Simulation summary

We ran PBE0-D3(BJ) on r2SCAN+rVV10 geometries on one Kr atom in a-SiN:H with 20 at.% H (Si$_{44}$N$_{62}$H$_{26}$ model) (passing through the bottleneck of one cell (ring of 7 Si and 7 N), centred 1.42 Å from the nearest atom of the undeformed glass, tightest contact Kr to H at 2.19 Å) (remark: not checked against measurements; the glass is a bond-switching model; bonds of the glass change) and found that its overall permeation barrier along the optimal minimum-energy path (MEP) through the glass, referenced to the isolated gas species is 4.39 eV and its diffusion energy barrier ΔE$_{diff}$ (top of the easiest pathway through the glass, with the lowest-energy site as zero) is 4.01 eV.
We ran PBEsol + Kubo-Greenwood on Al randomly substituted for Hf in hafnium nitride [No. 225] (5.8 defects per 100 lattice sites, i.e. 12% of the Hf sublattice, static lattice, directionally averaged) (remark: not checked against measurements) and found that its residual resistivity ρ$_{0}$ is 25.4 micro-ohm cm and its residual electrical resistivity normalized by defect concentration is 4.4 μΩ cm per % of sites.
When [Zn(C$_{2}$H$_{3}$O$_{2}$)$_{2}$(H$_{2}$O)$_{4}$] (solvent: water) (octahedral, singlet, ligand bound by 2 carboxyl O; ligand, in any protonation state: acetate) is calculated with B3LYP-D4/C-PCM with 12 explicit outer waters, the average distance from zinc to the coordinated carboxyl oxygen is 2.135 Å, the mean bond length ⟨Zn–O$_{w}$⟩ is 2.141 Å, the total number of HBs donated to the outer solvating waters is 5 and the no. of H-bonds accepted from outer H₂O is 7.
We ran PBEsol on an α-In2Se3-type monolayer of In2Se3 at the transition state of uniform polarization reversal (the polar form is taken with its fourfold metal below and sixfold above, doped by two symmetric gates, carriers at 300 K, atoms held fixed) (remark: not checked against measurements) and found that its electronic free energy relative to its polar form with 10×10¹³ holes per cm² is 63.13 meV per 5-atom cell, its electronic free energy relative to its polar form with 3×10¹³ holes per cm² is 46.93 meV per 5-atom cell, its electronic free energy relative to its polar form with 1×10¹³ holes per cm² is 42.75 meV per 5-atom cell, its electronic free energy relative to its polar form with no carriers is 40.78 meV per 5-atom cell, its electronic free energy relative to its polar form with 1×10¹³ electrons per cm² is 42.00 meV per 5-atom cell and its electronic free energy relative to its polar form with 3×10¹³ electrons per cm² is 42.72 meV per 5-atom cell.
We ran r2SCAN+rVV10 on the reaction Sn-O + HF → Sn-F + H-O of one molecule with one Sn-O bond in amorphous SnO$_{2}$ network (in the reaction product formed at one typical 2.02 Å bond, where the attacked Sn had 6 O ligands and the departing O bound 3 Sn at 123° and 139° to that bond) (remark: a learned potential made the glass; other bonds change too; the molecule splits at another bond first; the attacked bond doesn't fully break) and found that its interatomic distance from the attacked Sn center to the leaving-group O is 2.08 Å, its Sn···F separation of the attacked centre and the guest molecule's F is 2.35 Å, its separation of the migrating hydrogen from the molecule-derived fluorine is 3.62 Å and its distance d(O–H) between the leaving and transferred atoms is 1.00 Å.
When Cr replacing Sc in L12 scandium trialuminide is calculated with RPBE (remark: not checked against measurements), the V$_{rel}$ is -7.9 Å³, the local moment of the impurity atom is 2.8 μ_B, the ΔM$_{tot}$ (defective minus pristine cell) is 2.8 μ_B, the biaxial strain coefficient of the formation energy, (001) plane, tensile strain positive is 64 meV/% and the slope of defect formation energy vs. axial tensile strain, uniaxial stress in the [100] direction is 26 meV/%.
When Mo((CH3)3CN)2Cl adsorbed on Mo(110) is calculated with rev-vdW-DF2 (remark: some starts fell apart, so it may be short-lived), the shortest bond from adsorbate Mo to surface Mo is 2.54 Å, the shortest N–Mo bond length between adsorbate and surface is 2.02 Å, the shortest Cl–Mo bond length between adsorbate and surface is 2.61 Å, the maximum C–C bond distance in the adsorbate is 1.54 Å, the maximum Mo–N bond distance in the adsorbate is 2.10 Å and the maximum C–N bond distance in the adsorbate is 1.50 Å.
When an O interstitial defect in titanium trialuminide [No. 139] (a further low-energy site, O surrounded by 1 Ti and 4 Al, offset 1.83 Å from the closest undisplaced Ti position) is calculated with r2SCAN, the O vibrational energy ħω (lowest of three modes, frozen host lattice) is 31 meV, the O vibrational energy ħω (middle of three modes, frozen host lattice) is 31 meV and the energy of the highest of the three local vibrational modes of O in a frozen host lattice is 60 meV.
When a freestanding (101)-oriented nonpolar Pbcn Hf$_{0.5}$Zr$_{0.5}$O$_{2}$ thin film with a thickness of 7 cation layers (Miller indices referred to a 4.9 × 5.7 × 5.2 Å cell, alternating Hf and Zr planes, clean surface) is calculated with PBEsol on r2SCAN+rVV10 geometries (remark: not checked against measurements), the surface energy γ (mean of both faces) is 1.5 J/m², the E$_{rel}$ (reference: bulk monoclinic P21/c) is 689.2 meV per cation, the energy of the parent bulk crystal relative to the bulk monoclinic (P21/c) phase is 146.2 meV per cation and the size of the vacuum-level shift from one face to the other is 0.00 eV.
We ran B3LYP-D4/C-PCM with no outer waters on the aqueous [Y(H$_{3}$SiO$_{4}$)(H$_{2}$O)$_{7}$]²⁺ ion (dodecahedral, singlet, ligand bound by 1 O, protonated at O ×3; ligand, in any protonation state: silicate) and found that its O–H bond length for the most positively charged H is 0.970 Å, its zero-point energy is 569.1 kJ/mol and its number of atoms coordinated to Y is 8.
When the reaction O-H* + MoO2Br2 → O-MoOBr2(OH)* on amorphous Al2O3 with 7.2 OH per nm² (1.11 nm² cell, gas at 10 Pa) is calculated with transition-state theory on r2SCAN+rVV10 (remark: this method missed its lab check on sticking probabilities; includes a surface proton's move; one patch of a glass that a learned potential made; the slab has a lower form; with estimated vibrations), the log10 of the forward prefactor in s⁻¹ at 250 °C, with the adsorbed state as the initial state is 13.3 and the log10 of the surface reaction rate constant relative to the adsorbed state, k in s⁻¹, T = 250 °C is 4.2.
We ran rev-vdW-DF2//r2SCAN+rVV10 on the reaction Hf* + 4 F* + HI(g) → Hf vacancy + HfF3I(g) + HF(g) at a top Hf atom (originally bonded to 5 F and 1 O) on amorphous HfO$_{2}$ film surface carrying 6.7 fluorine atoms per nm² (1.19 nm² surface cell) (remark: r2SCAN+rVV10 missed its lab check on which materials etch; one patch of a glass that a learned potential made; the surface is metastable, as it has a lower form) and found that its overall reaction energy per atom removed is 3.77 eV.
When O interstitial near the SiO$_{2}$/Si$_{3}$N$_{4}$ interface (site in a-Si$_{3}$N$_{4}$ at 0.5 Å from interface no. 1, coordinated by 2 Si in the +1 state and by 2 Si in the -2 state) is calculated with HSE06 (remark: one site in one model; shallow levels aren't counted; the defect moves or rebonds away from this site; its depth differs with its charge), the stable charge state q at E$_{F}$ = E$_{V}$ (amorphous Si$_{3}$N$_{4}$) is 1 e and the defect charge state with the Fermi level at the conduction band edge of amorphous Si$_{3}$N$_{4}$ is -2 e.
We ran PBEsol on TiO$_{2}$:Ga,Ta (rutile, 1 Ga_Ti + 1 Ta_Ti in 8 f.u.) (lowest-energy configuration found, relaxed to zero stress, space group Cm, parent rutile axes with a ≤ b) (remark: not checked against measurements) and found that its lattice parameter along the a axis is 4.613 Å, its b lattice parameter is 4.613 Å, its unit cell parameter c is 2.962 Å, its V$_{cell}$/Z is 31.52 Å³ and its maximum lattice angle deviation from 90° is 0.1 degrees.
When the gas-phase dissociative ionization e⁻ + VO(OMe)2 → V(OMe)2 + O⁺ + 2 e⁻ is calculated with PBE0-D3(BJ)//ωB97X-D3(BJ) (remark: not checked against measurements), the thermochemical threshold at 0 K is 19.51 eV.
We ran r2SCAN+rVV10 on a free-standing (100) film of 6 cation layers cut from cubic (fluorite, Fm-3m) CeO2 (with 1 H2O taken up on each face per 29 Å² cell) (remark: not checked against measurements) and found that its average bond length d$_{avg}$ of surface O coordinated to 2 metal atoms is 2.11 Å, its Bader partial charge averaged over surface oxygen atoms bridging 2 cations is -1.05 e, its average bond length d$_{avg}$ of surface O coordinated to 4 metal atoms is 2.41 Å, its Bader partial charge averaged over surface oxygen atoms bridging 4 cations is -1.21 e, its mean bond distance from surface OH to its 2 neighbouring cations is 2.39 Å and its average q$_{Bader}$ of surface OH bound to 2 cations is -0.65 e.